With optB86b-vdW, we obtain for a 5-layer MoSe₂ slab in AbA CaC AbA BcB CaC registry (stacking written from the bottom layer up, anion sites capitalized) (remark: not checked against measurements; sensitive to the choice of valence shells) a distance between neighboring atomic planes at the interface of layers 1 and 2 from the bottom of 3.169 angstrom, a distance between neighboring atomic planes at the interface of layers 2 and 3 from the bottom of 3.170 angstrom, a distance between neighboring atomic planes at the interface of layers 3 and 4 from the bottom of 3.168 angstrom and a distance between neighboring atomic planes at the interface of layers 4 and 5 from the bottom of 3.168 angstrom.